When substitutional As on the Ge site (As_Ge) in tetragonal LiBe2PbGe (#129) (1 out of 6) is calculated with GGA-PBE, the substitution energy is -0.11 eV.

When Nb substituting for Sn in TiSnS4 (P2/m) (1 in 4) is calculated with PBE+D3(BJ), the substitution energy is -2.01 eV.

When substitutional Sn on the Ge site (Sn_Ge) in tetragonal ThRu2Ge2 (#139) (1 out of 10) is calculated with r²SCAN, the substitution energy is 1.07 eV.

When substitutional Br on the Se site (Br_Se) in trigonal ordered W0.5Mo0.5Se0.5Te1.5 (#156) (1 out of 4) is calculated with GGA-PBEsol (remark: doubtful: it includes the strain energy of another functional's geometry), the substitution energy is 0.88 eV.

We ran PET-MAD-S 1.6 (machine-learned potential) on substitutional Sb on the Sn site (Sb_Sn) (site 1 of 2) in orthorhombic Li3Ag3Sn2 (#25) (1 out of 8) and found that its substitution energy is -0.39 eV.

We ran GGA-PBE on substitutional Sr on the Rb site (Sr_Rb) in cubic CsRbNiF6 (#216) (1 out of 4) (remark: doubtful: it includes the strain energy of another functional's geometry) and found that its substitution energy is -3.20 eV.

We ran AM05 on F substituting for O (next to 1 Hf and 2 Sn) in HfSnO4 (Cmmm) (1 in 16) (remark: doubtful: it includes the strain energy of another functional's geometry) and found that its substitution energy is 0.41 eV.

When As substituting for Te in wurtzite CdTe (P63mc) (1 in 18) is calculated with PET-MAD-S 1.6 (machine-learned potential), the substitution energy is 1.19 eV.

When substitutional Bi on the Sn site (Bi_Sn) (site 1 of 3) in monoclinic ordered Sn0.375Si0.125Ge0.5 (#8) (1 out of 12) is calculated with GGA-PBEsol, the substitution energy is 0.59 eV.

We ran r²SCAN+D3(BJ)-ATM on substitutional S on the N site (S_N) in γ-Ge3N4 (#227) (1 out of 16) (remark: doubtful: it includes the strain energy of another functional's geometry) and found that its substitution energy is 2.88 eV.

When Br substituting for Se (next to 3 Mo) in WMo2S3Se3 (Cm) (1 in 9) is calculated with WC (remark: doubtful: it includes the strain energy of another functional's geometry), the substitution energy is 0.98 eV.

We ran r²SCAN on substitutional Bi on the Zr site (Bi_Zr) in trigonal ZrTi2N3 (#164) (1 out of 4) and found that its substitution energy is 8.23 eV.

When substitutional S on the Se site (S_Se) (next to 3 Mo) in trigonal ordered W0.5Mo0.5SeTe (#156) (1 out of 8) is calculated with rev-vdW-DF2, the substitution energy is -0.44 eV.

We ran GGA-PBEsol on H substituting for O (site 3 of 6) in Ta3NbO10 (Amm2) (1 in 20) and found that its substitution energy is 4.72 eV.

We ran GGA-PBEsol on substitutional P on the Te site (P_Te) (site 3 of 3) in a sheet of ordered Sb2Se1.5Te1.5 (1 out of 6) (remark: doubtful) and found that its substitution energy is 1.19 eV.

When substitutional As on the N site (As_N) in TiN (1 out of 16) is calculated with GGA-PBE (remark: doubtful: it includes the strain energy of another functional's geometry), the substitution energy is 5.62 eV.